Computed values

Crystal  Case  Method  Remark  Result
oxygen vacancy in amorphous In–Ga–Zn–O (In:Ga:Zn = 1:3:6)  site-averaged  HISS  a learned potential made the glass; leaves out levels buried in the valence band, so may be too shallow; some of its traps are shallow in r2SCAN, and may ionise in a larger cell  EKS − E_CBM for the filled defect level, q = 0 -2.26 eV
Ge-O bond breaking by HF(aq) in GeO2 modeled as a GeCl(OH)2-OGeH3 cluster  associative pathway, 3 additional explicit waters, etchant concentration 1 mol/L  ωB97M-V/C-PCM//B3LYP-D4  this method missed its lab check  Gibbs free energy of the reactant complex relative to the separated reactants at 25 °C 29.0 kJ/mol; Gibbs activation energy ΔG‡ of TS1 measured from the separate reactants (2 H transfers with formation of the Ge-F bond, 25 °C) 35.0 kJ/mol; G_rel of the 1st intermediate (adduct, T = 25 °C, referenced to separated reactants) 16.4 kJ/mol; relative free energy of the second transition structure (H transfer) at 25 °C, with the sum of the isolated reactants set to zero 15.8 kJ/mol; ΔG(separated reactants → adduct Int2) at 25 °C 8.1 kJ/mol; Gibbs free energy of TS3 (Ge-O bond cleavage) relative to the separated reactants at 25 °C 29.2 kJ/mol